Simulation summary

Within r2SCAN+rVV10, the reaction Si-H + H2O → Si-OH + H2 of one molecule with one Si-H bond in a-SiN:H ([H] = 20 at.%, cell composition Si44N62H26) (at one 1.48 Å bond picked as typical, with the attacked Si bonded to H at 1.48, N at 1.73, N at 1.74 and N at 1.81 Å, and the leaving H to 1 Si, in the product) (remark: the glass is a bond-switching model) is found to have an internuclear distance r between the attacked silicon and the oxygen of the attacking molecule of 1.66 angstrom.
Within r2SCAN+rVV10, the reaction Si-CH3 + H2O → Si-OH + CH4 of one molecule with one Si-CH3 bond in amorphous carbon-doped silicon oxide (SiCOH) with a methyl/Si molar ratio of two thirds (represented by Si27C18O45H54) (product of attack on Si bonded to 3 O and 1 C, at one 1.83 Å bond chosen for a low-energy TS, the leaving C linked to 3 H and 1 Si with angles of 110°, 111° and 113° to that bond) (remark: the glass is a bond-switching model) is found to have an internuclear distance r between the attacked silicon and the oxygen of the attacking molecule of 1.61 angstrom.